First-principles data

Calculations on the (100) Ga2 Li1 surface (space group #65) with r2SCAN meta-GGA yield a WF of 3.77 eV.
With r2SCAN meta-GGA, we obtain for the (331) B12 Y1 surface (space group #225) a WF of 3.90 eV. When B12 Y1 (Fm-3m) is measured, the work function is 4.59 eV (298 K).
With r2SCAN meta-GGA, we obtain for the (151) surface of Cu2Au (space group Cmmm) a WF of 4.82 eV.
Calculations on the (111) F1 La1 Sn1 surface (space group #129) with r2SCAN meta-GGA yield a WF of 2.42 eV.
Calculations on the (104) Er1 Ru4 Sc1 Zr2 surface (space group #123) with r2SCAN meta-GGA yield a WF of 4.01 eV.
With r2SCAN meta-GGA, we obtain for the (110) half-Heusler LiAlSi surface a WF of 3.89 eV.
Calculations on the (120) Hf5 Te4 surface (space group #87) with r2SCAN meta-GGA yield a WF of 3.44 eV.
With r2SCAN meta-GGA, we obtain for the (010) Hg1 K1 surface (space group #2) a WF of 2.20 eV.
Calculations on the (11-20) surface of Co3PtGa5 (space group R3m) with r2SCAN meta-GGA yield a WF of 4.69 eV.
Calculations on the (101) Cr2 Mn1 O6 surface (space group #136) with r2SCAN meta-GGA yield a WF of 6.73 eV.
With r2SCAN meta-GGA, we obtain for the (110) D03 TaW₃ surface a WF of 4.78 eV.
Calculations on the (221) surface of TiZn2Sn (space group P4/mmm) with r2SCAN meta-GGA yield a WF of 4.20 eV.
Calculations on the (001) Ca2 Y4 Zn3 surface (space group #139) with r2SCAN meta-GGA yield a WF of 2.67 eV.
With r2SCAN meta-GGA, we obtain for the (010) Pd1 Sn1 Tm1 surface (space group #62) a WF of 4.00 eV.
With DFT (PBEsol), we obtain for the (110) Be2 Pd1 Rh1 surface (space group #225) a WF of 4.95 eV.
With r2SCAN meta-GGA, we obtain for the (101̄) Ca1 O6 Pt3 surface (space group #12) a WF of 5.63 eV.
Calculations on the (100) Na3 O7 W2 surface (space group #36) with DFT (PBEsol) yield a WF of 2.40 eV.
Calculations on the (100) F1 O4 Ti3 surface (space group #63) with DFT (PBEsol) yield a WF of 3.40 eV.
Calculations on the (301) Cu2 In2 Pd5 surface (space group #136) with r2SCAN meta-GGA yield a WF of 4.71 eV.
Calculations on the (100) surface of ZrTa3S8 (space group Pmma) with r2SCAN+rVV10 yield a WF of 6.18 eV.
With r2SCAN meta-GGA, we obtain for the (101̄1) beta-V₂N surface a WF of 3.38 eV.
With r2SCAN meta-GGA, we obtain for the (211) surface of Fe2CoRh (space group Fm-3m) a WF of 4.23 eV.
Calculations on the (112̄0) N4 Ta3 W1 surface (space group #187) with r2SCAN meta-GGA yield a WF of 4.75 eV.
With r2SCAN meta-GGA, we obtain for the (101̄1) Ir3 Mg2 Sb1 surface (space group #164) a WF of 4.23 eV.